First-principles data

The reaction Zn-O + H2 → Zn-H + H-O of one molecule with one Zn-O bond in amorphous Zn₂SiO₄ network (at one 1.87 Å bond picked as typical, with the attacked Zn bonded to 4 O, and the leaving O to 1 Si and 2 Zn at angles of 111° and 127° to the bond, before the molecule comes) was studied in r2SCAN+rVV10 (remark: a learned potential made the glass), where its QTAIM charge of the attacked Zn center equals 1.36 e and its partial charge (Bader) on the leaving O equals -1.45 e.